With band alignment in G0W0 (on r²SCAN's bands), we obtain for the (101) surface of KBaVO4 (Pnma) (remark: about 0.9 eV less on a face of like energy) a G₀W₀ ionization energy (IE) of the lowest-energy facet of 7.33 eV and an electron affinity χ at the G_0W_0 level of 0.65 eV.
With HSE06 hybrid DFT, we obtain for AgTa3O8 (Ibam) a calculated direct band gap of 3.71 eV.
Calculations on monoclinic Na2HfSe3 (C2/m) with the study of doping limits (r²SCAN+rVV10, against HSE06's band edges) yield a p-type dopability limit above the valence band edge of -0.01 eV and an n-type dopability limit below the conduction-band minimum (CBM) of -0.22 eV.
Calculations on a neutral Ag vacancy in Ag6SnO4(SO4) (I41/amd) (Ag-rich) with r2SCAN meta-GGA yield a ΔEf of 0.8 eV.
Calculations on monoclinic Na3TlFe2O6 (C2/m) (ion: Li, by: interstitial, directions: 1) with a search for hops corrected in HSE06 (with a learned potential, which alone relaxed some or all structures) yield a lithium interstitial migration energy along the most favorable pathway (HSE06) of 0.587 eV.
Calculations on rhombohedral CaY (R-3m) with r2SCAN meta-GGA (remark: the magnetic order is undecided) yield a site magnetic moment (max.) of 0.35 μ_B, a magnetization of 0.10 T, a magnitude of the spin polarisation of the Fermi-level density of states of 10 % and an energy of the lowest non-ferromagnetic order relative to the ferromagnetic state of 0.0 meV per magnetic atom.
With r2SCAN meta-GGA, we obtain for cubic CePdBi(100) (F-43m) (remark: on (100), next to Ce and Pd) a r2SCAN energy of H2S fragments coadsorbed on neighboring sites of -0.95 eV.
Calculations on zinc orthosilicate-III with r²SCAN+rVV10 yield a ΔEf of -2.3 eV/atom. In experiments on Zn2SiO4 (R-3), the formation enthalpy is -1636.7 kJ/mol (298 K).
With HSE06 with spin-orbit coupling where it matters, at 300 K, we obtain for AgCuZnSnSe4 (I-4) a hole density-of-states effective mass (HSE06) of 0.76 m_e.
With HSE06 hybrid DFT, we obtain for orthorhombic YAlSiO5 (Pbam) a calculated band gap Eg of 6.4 eV.
Calculations on trigonal HgIn4Te3 (P-3m1) with r²SCAN+rVV10 yield a calculated band gap Eg of 0.0 eV.
With r2SCAN meta-GGA, we obtain for orthorhombic V20PtSi4C7 (Cmm2) an atomic volume of 11 Å³ per atom.